[PBEsol] Ba2SO (Pmma): E_f = -2.22 eV atom⁻¹
[PET-OMat-S+D3(BJ) (machine-learned potential)] Cs4Ca4AsPSb2 (Ama2): transverse wave speed cT in a polycrystalline solid = 1.612 km/s, Debye temperature from elastic constants = 158.5 K
[GLLB-SC] SnHBr3 (P6_3): me* = 1.30 m₀
[HSE06] Mn2Fe3AlS8 (R-3m): maximum local spin moment = 4.303 μ_B
[PET-MAD-S 1.6 (machine-learned potential)] PAs3Te6 (P2_1/m) (remark: without LO-TO splitting): highest optical phonon frequency at Γ = 298 1/cm
[PBEsol+DMFT] Mn5Fe2Ni3 (P4/mmm): maximum PM-phase persistent d-shell moment = 3.497 μ_B, instantaneous d-shell moment (maximum over sites) = 3.660 μ_B
[r²SCAN] ScZr5 (Cm), at 0.5 GPa: atomic volume = 23.4 Å3/atom
[PET-OMat-S (machine-learned potential)] KNaMnH6 (P4/nmm): atomic volume = 13.1 Å3/atom